| Formula | Space group | System | Functional | Remark | Result | measured |
|---|---|---|---|---|---|---|
| otherwise H-covered 4H-SiC(000-1) with bilayer steps | - | reaction H(g) + Cl* → HCl(g) (abstraction by a radical) at a surface Si atom at a step's edge, a neighbouring Si bears H, 2.62 nm² cell | ωB97M-V//r2SCAN+rVV10 | r2SCAN+rVV10 missed its lab check on barriers | activation energy from the adsorbed state 0.74 eV; relative energy of the transition state (zero = separated reactants) 0.76 eV; Ea,rev (from adsorbed products) 0.47 eV; energetic span of the reaction path, desorption included (largest rise from any state to a later one) 0.76 eV | - |
| cobalt disilicide(111) surface | Fm-3m | outer planes as cut: Si/Co/Si/Si at depths of 0.0/0.8/1.5/3.1 Å | rev-vdW-DF2 | not checked against measurements | E_vac − EF 5.22 eV | CoSi2 (Fm-3m): work function = 4.62 eV (polycrystal) |
| iridium(243) surface | Fm-3m | stepped surface with (111) terraces, unreconstructed | RPBE on rescaled PBEsol geometries | not checked against measurements | specific surface energy 2.45 J/m^2 | - |
| isolated Li⁰–Tl⁰ atom pair | - | lowest potential curve found, separated-atom asymptote set to zero | scalar-relativistic r2SCAN | not checked against measurements; lacks spin-orbit coupling, which matters here | interaction energy at a separation of 2.2 Å -0.239 eV; interaction energy at a separation of 2.4 Å -0.598 eV | - |
| t-phase ZrO2 (P42/nmc) with 3.12% Mg (cation-site basis) and 1.56% compensating O vacancies (O-site basis) | - | fully relaxed, single Zr31MgO63 SQS | LDA | the same calculation in r2SCAN+rVV10 missed its lab check | average low-frequency dielectric constant at constant strain 39.0; smallest principal static relative permittivity, strain-clamped 21.1; intermediate principal value of the clamped static dielectric tensor 47.5; maximum principal value of the clamped static dielectric tensor (constant strain) 48.5 | - |
| hydroxylated (0001) surface of α-Al2O3 with a bridging OH density of 15.3 nm⁻² | - | reaction O-SiMe3* + AlMe3 → O-AlMe2* + SiMe4 (inhibitor's displacement; following O-H* + SiMe3(NMe2) → O-SiMe3* + HNMe2; the grafted Si is bonded to one O of the surface), 1.37 nm² simulation cell | ωB97M-V//r2SCAN+rVV10 | not checked against measurements; a higher saddle may lie on the way; other bonds change too | activation energy from the adsorbed state 2.23 eV; relative energy of the transition state (zero = separated reactants) 1.56 eV; Ea,rev (from adsorbed products) 3.11 eV; energetic span of the reaction path, desorption included (largest rise from any state to a later one) 2.23 eV | - |
| a-TiO2 slab with 4.1 surface OH per nm² | - | 3-hexyne adsorbed, 1.46 nm² periodic slab model | transition-state theory on optB88-vdW//r2SCAN+rVV10 | not checked against measurements; one patch of a glass that a learned potential made | Arrhenius activation energy for molecular desorption (250 °C) 0.97 eV; common logarithm of k_des in s⁻¹ for the molecularly adsorbed species leaving intact at 150 °C 5.4; common logarithm of k_des in s⁻¹ for the molecularly adsorbed species leaving intact at 250 °C 7.6; common logarithm of k_des in s⁻¹ for the molecularly adsorbed species leaving intact at 350 °C 9.1; common logarithm of k_des in s⁻¹ for the molecularly adsorbed species leaving intact at 450 °C 10.1 | - |
| electron-induced loss of a singly charged chlorine cation from gas-phase SbFCl leaving neutral SbF and 2 free electrons | - | - | B2GP-PLYP-D3(BJ)//ωB97X-D3(BJ) | not checked against measurements | thermodynamic threshold (T = 0 K) 16.16 eV | - |
| Rh | Fm-3m | Hf on Rh's site at the intrinsic stacking fault on (111) | RPBE on r2SCAN geometries | not checked against measurements | E_seg at the site nearest the fault plane, negative for binding -0.170 eV | - |
| In2O3 (Ia-3) at a substitutional Tl doping level of 1.9×10²¹/cm³ (6.25% of In positions) | - | neutral impurity under periodic boundary conditions, site surrounded by 6 O, site-symmetry group 2, cell held at the undoped r2SCAN lattice, without spin-orbit coupling | LAK on r2SCAN geometries | not checked against measurements; another form is close in energy, and other methods may prefer it; other states lie between the host-like edges | calculated Eg between filled and empty bands (doped supercell, sampled k-points) 1.677 eV | - |
| the aqueous cleavage of the Ge-O bond of Ge(OH)F2-OGe(OH)3 (a cluster model of GeO2) by F⁻ | - | 3 further explicit waters, etchant at 1 mol/L, associative path | ωB97M-V/SMD//B3LYP-D4 | this method missed its lab check; the change with temperature is unreliable | ΔG‡(80 °C, largest rise from reactants or any earlier minimum) 28.3 kJ mol⁻¹; log10 of the per-bond transition state theory rate in s⁻¹ at 80 °C in 1 M etchant 8.7 | - |
| Co(CO)3(NO) adsorbate on the Al/Co-terminated CoAl(110) facet | - | - | detailed balance with unit sticking on RPBE//rev-vdW-DF2 | the same calculation in rev-vdW-DF2 missed its lab check on binding energies; some starts fell apart, so it may be short-lived | log10(kd/s⁻¹) for desorption at 200 °C 7.0; log10(kd/s⁻¹) for desorption at 300 °C 9.0; log10(kd/s⁻¹) for desorption at 400 °C 10.3 | - |
| SiMe2(NMe2)2 adsorbed on a free monolayer of WSe2 | - | intact molecule, surface coverage 0.66 nm^-2 | rev-vdW-DF2//r2SCAN+rVV10 | not checked against measurements | E_ads (negative for stable adsorption) -0.49 eV | - |
| reaction MoHF(g) + e⁻ → MoH⁺(g) + F(g) + 2e⁻ | - | - | PBE0-D3(BJ)//ωB97X-D3(BJ) | not checked against measurements | thermodynamic threshold (T = 0 K) 12.60 eV | - |
| antipolar orthorhombic (Pbca) Hf0.5Zr0.5O2 with La on 6.25% of the cation sites and Ta on 6.25% of the cation sites | - | stress-free, one quasi-random Hf14Zr14La2Ta2O64 cell | r2SCAN | not checked against measurements | relative energy (polar Pca2_1 phase = 0) -12.4 meV per formula unit | - |
| gaseous WCl5(OMe2) | - | name: pentachloro(dimethyl ether)tungsten | ωB97X-D3(BJ) | - | maximum Hirshfeld spin population on a single Cl atom 0.08; Hirshfeld spin population on the dimethyl ether ligand 0.02 | - |
| an isolated pair of neutral Ti and In atoms | - | lowest electronic state found, spin-unrestricted | scalar-relativistic Hartree-Fock | unlike r2SCAN's | N↑ − N↓ at 0.25 Å separation 3; N↑ − N↓ at 0.9 Å separation 5; N↑ − N↓ at 1 Å separation 5; N↑ − N↓ at 1.8 Å separation 5 | - |
| ZrO2:Ca (3.12 cat%) in the monoclinic P21/c phase with compensating V_O on 1.56% of sites | - | polar-phase (111) in-plane lattice, ε∥ = +2%, this phase in its lowest-energy epitaxial orientation, single quasirandom Zr31CaO63 supercell | PBEsol | not checked against measurements | average low-frequency dielectric constant at constant strain 21.8; static permittivity normal to the film at fixed strain, with its long axis at about 55° to the film's normal, its twofold axis at about 55° to the film's normal and the normal within its obtuse angle 22.7; average ion-clamped dielectric constant ε∞ 5.40; smallest principal static relative permittivity, strain-clamped 18.3; intermediate principal value of the clamped static dielectric tensor 23.2; maximum principal value of the clamped static dielectric tensor (constant strain) 23.9 | - |
| bare Ru(0001) surface | - | band of the Mo-O stretch of O bonded to Mo and Ru (one mode per cell) at the reacting site after the step MoO2Cl2 → MoOCl2* + O*, slab model with a cell area of 1.0 nm² | rev-vdW-DF2 | such values missed their lab check in r2SCAN+rVV10; the product may have lower forms | harmonic wavenumber 778 cm^-1 | - |
| amorphous HfO2 with 6.7 OH per nm² | - | reaction O-[C4H12NSi]* + HfCp(NMe2)3 → O-Hf(C5H5)(NMe2)2* + [C4H12NSi]NMe2 (HfCp(NMe2)3 = (cyclopentadienyl)tris(dimethylamido)hafnium) at a full inhibitor layer of bis(dimethylamino)dimethylsilane (bound by SiMe2(NMe2)2 + H* → SiC4H12N* + C2H7N; 1.7 per nm²), 1.19 nm² cell, gas at 10 Pa | transition-state theory on HSE06-D3(BJ)//r2SCAN+rVV10 | not checked against measurements; a higher saddle may lie on the way; an unconfirmed saddle; one patch of a glass that a learned potential made; other bonds change too; with estimated vibrations | log₁₀ of the net reaction rate per surface site (s⁻¹) at 150 °C, side reactions ignored -23.5; log₁₀ of the net reaction rate per surface site (s⁻¹) at 250 °C, side reactions ignored -20.4; log₁₀ of the net reaction rate per surface site (s⁻¹) at 350 °C, side reactions ignored -18.3 | - |
| oxidative attack of H2O2 on the Si–Si bond of the SiGe model cluster SiH2(OH)-Si(SiH3)2GeH3 in aqueous solution | - | stepwise oxidation mechanism, 3 additional explicit waters, etchant concentration 1 mol/L | PBE0-D3(BJ)/SMD//B3LYP-D4 | this method missed its lab check | ΔG‡(25 °C, largest rise from reactants or any earlier minimum) 72.5 kJ mol⁻¹; log10 of the per-bond transition state theory rate in s⁻¹ at 25 °C in 1 M etchant 0.1 | - |
| the reaction CH3CHNCH3* → CH3CNCH3* + H* on Al/Sc-terminated Al3Sc(111) | - | - | harmonic transition-state theory on optB88-vdW//rev-vdW-DF2 | the same calculation in rev-vdW-DF2 missed its lab check on barriers | decadic logarithm of the forward rate coefficient in s⁻¹ at 200 °C 8.7; decadic logarithm of the forward rate coefficient in s⁻¹ at 300 °C 9.4; decadic logarithm of the forward rate coefficient in s⁻¹ at 400 °C 10.0; log10 of the site-normalized backward rate constant in s⁻¹ at unit coverages, 300 °C 7.8; log10 of the reactive sticking coefficient at 300 °C 0.0 | - |
| (2×1) Si(100) with Cl on every dimer atom, one each | - | etch step Cl2(g) → Cl (near the surface, with no covalent bond to it) + Cl (on a further Si), with none of the surface's bonds parted (the first reaction of Cl2 near the Si-Ge back bond of (*Ge)SiCl3; once the site has reacted with 2 Cl2; Ge in place of three of the site's Si neighbours), in-plane supercell area: 1.18 nm2 | RPBE//r2SCAN+rVV10 | r2SCAN+rVV10 missed its lab check on barriers; a higher saddle may lie on the way; another bond may react more easily; includes the strain of a crowded layer | activation energy from the adsorbed state 1.93 eV; apparent activation barrier relative to the separated reactants 2.04 eV; largest cumulative energy rise between any state and a later one on the reaction pathway 2.04 eV | - |
| 2H-WSe2 (P63/mmc) with As on 1% of the Se sites (3.2×10²⁰ cm⁻³) | - | bulk layered crystal, periodic array of neutral dopants, at the undoped r2SCAN+rVV10 lattice, no spin-orbit coupling | LAK on r2SCAN+rVV10 geometries | not checked against measurements | valence-band shift ΔEv relative to the undoped crystal, aligned at the host cores 0.047 eV; unfolded spectral weight of the valence band maximum 97 %; percentage contribution of arsenic to the valence band maximum (VBM) 1.5 %; CBM energy of the doped crystal relative to the pristine CBM, after alignment at the host cores 0.016 eV; band-unfolding weight of the CBM state 99 %; As character of the CBM 0.1 % | - |